{"compound": "gaseous P(NCO)3", "system": "name: tris(isocyanato)phosphine", "method": "binary-encounter-Bethe (BEB) theory on G0W0 levels//ωB97X-D3(BJ)", "remark": "this method missed its lab check", "maximum total electron-impact ionization cross section [Å²]": 16.3}
{"compound": "gaseous Se(NH2)2", "system": "name: diamidoselenium", "method": "binary-encounter-Bethe (BEB) theory on G0W0 levels//ωB97X-D3(BJ)", "remark": "this method missed its lab check", "maximum total electron-impact ionization cross section [Å²]": 10.1}
{"compound": "gaseous Sb(OH)", "system": "name: hydroxoantimony", "method": "binary-encounter-Bethe (BEB) theory on Hartree-Fock orbitals with an ωB97M-V threshold", "remark": "this method missed its lab check", "maximum total electron-impact ionization cross section [Å²]": 6.39}
{"compound": "gaseous TiCl2(NH2)2", "system": "name: diamidodichlorotitanium", "method": "binary-encounter-Bethe (BEB) theory on G0W0 levels//ωB97X-D3(BJ)", "remark": "not checked against measurements", "maximum total electron-impact ionization cross section [Å²]": 16.3, "electron energy at which the ionization cross section peaks [eV]": 72}
{"compound": "gaseous RuF(CO)4", "system": "name: tetracarbonylfluororuthenium", "method": "binary-encounter-Bethe (BEB) theory on G0W0 levels//ωB97X-D3(BJ)", "remark": "not checked against measurements", "maximum total electron-impact ionization cross section [Å²]": 18.4, "electron energy at which the ionization cross section peaks [eV]": 94}
{"compound": "gaseous AsH2(SH)", "system": "name: (sulfanyl)arsine", "method": "binary-encounter-Bethe (BEB) theory on G0W0 levels//ωB97X-D3(BJ)", "remark": "this method missed its lab check", "maximum total electron-impact ionization cross section [Å²]": 9.43}
{"compound": "gaseous HfS2", "system": "name: hafnium disulfide", "method": "binary-encounter-Bethe (BEB) theory on G0W0 levels//ωB97X-D3(BJ)", "remark": "not checked against measurements", "maximum total electron-impact ionization cross section [Å²]": 15.2, "electron energy at which the ionization cross section peaks [eV]": 53}
{"compound": "gaseous CaCl2", "system": "name: calcium dichloride", "method": "binary-encounter-Bethe (BEB) theory on G0W0 levels//ωB97X-D3(BJ)", "remark": "this method missed its lab check", "maximum total electron-impact ionization cross section [Å²]": 10.8}
{"compound": "gaseous W(CO)4(py)", "system": "name: tetracarbonyl(pyridine)tungsten", "method": "binary-encounter-Bethe (BEB) theory on Hartree-Fock orbitals with an ωB97M-V threshold", "remark": "not checked against measurements", "maximum total electron-impact ionization cross section [Å²]": 27.7, "electron energy at which the ionization cross section peaks [eV]": 82}
{"compound": "gaseous SiMe2(NHtBu)", "system": "name: (tert-butylamido)dimethylsilicon", "method": "binary-encounter-Bethe (BEB) theory on Hartree-Fock orbitals with an ωB97M-V threshold", "remark": "this method missed its lab check", "maximum total electron-impact ionization cross section [Å²]": 22.0}
{"compound": "gaseous SnCl3(NEt2)", "system": "name: trichloro(diethylamido)tin", "method": "binary-encounter-Bethe (BEB) theory on Hartree-Fock orbitals with an ωB97M-V threshold", "remark": "this method missed its lab check", "maximum total electron-impact ionization cross section [Å²]": 24.3}
{"compound": "gaseous P(SiH3)3", "system": "name: tris(silyl)phosphine", "method": "binary-encounter-Bethe (BEB) theory on Hartree-Fock orbitals with an ωB97M-V threshold", "remark": "this method missed its lab check", "maximum total electron-impact ionization cross section [Å²]": 16.5}